Computed values

PBE predicts that Al5 As1 Ga1 P5 (Cm) has a formation energy of -0.29 eV per atom.

r2SCAN predicts that Bi1 Ge1 Sc1 Te4 (R3m) (remark: doubtful: it includes the strain energy of another functional's geometry) has a formation energy of -0.59 eV per atom.

PBEsol+D3(BJ) gives In2Al2AsPSb2 (Pm) (remark: doubtful: it includes the strain energy of another functional's geometry) a formation energy of -0.06 eV per atom.

PET-OMat-S (machine-learned potential) gives Ge3 N8 Si1 Sn2 (Pm) a formation energy of -0.08 eV per atom.

LDA gives LaIr3 (R-3m) a formation energy of -0.50 eV per atom.

PBEsol predicts that Ca1 O3 Ru1 (I4/mcm) has a formation energy of -1.89 eV per atom.

PBE gives C7 N1 Zr8 (Fm-3m) a formation energy of -1.05 eV per atom.

rev-vdW-DF2 predicts that Ga3 Ge2 (R-3m) (remark: doubtful: it includes the strain energy of another functional's geometry) has a formation energy of 0.11 eV per atom.

PBE+D3(BJ) gives Cl6 Lu1 Y1 (C2) a formation energy of -2.40 eV per atom.

PBEsol gives Ge2 Si5 Sn3 (Cm) a formation energy of 0.10 eV per atom.

PBE+D3(BJ) gives Cd1 S3 Te2 Zn4 (R3m) a formation energy of -0.66 eV per atom.

PBE predicts that C1 Si12 Sn3 (P3m1) (remark: doubtful: it includes the strain energy of another functional's geometry) has a formation energy of 0.21 eV per atom.

LDA predicts that normal spinel Mg2SnO4 (Fd-3m) has a formation energy of -2.43 eV per atom.

LDA gives GaAl3As4 (Cm) a formation energy of -0.42 eV per atom.

PET-OMat-S (machine-learned potential) gives Al6 As1 P2 Sb3 (Cm) a formation energy of -0.30 eV per atom.

MACE-MPA-0 (machine-learned potential) predicts that Hf1 O8 Si3 (Immm) has a formation energy of -2.88 eV per atom.